{"formula": "P3221 SiO2(10-10) on Pmc21 AlInN2(010) [wurtzite (10-10)]", "xc": "r2SCAN+rVV10", "separation work [J m-2]": 2.37, "interface dipole Δ [eV]": 0.58}
{"formula": "hexagonal CaIn2P2(0001) on top of cubic Ge(111)", "xc": "r2SCAN+rVV10", "separation work [J m-2]": 2.60, "interface dipole Δ [eV]": -0.45}
{"formula": "I41md NbAs(001) on I4/mcm Ir3Si(001)", "xc": "r2SCAN+rVV10", "remark": "the work of separation and contact potential missed their lab checks", "separation work [J m-2]": 4.18}
{"formula": "tetragonal TaP(001) on top of cubic GeTe(100)", "xc": "r2SCAN+rVV10", "remark": "this method failed a lab check: work of separation", "separation work [J m-2]": 1.32}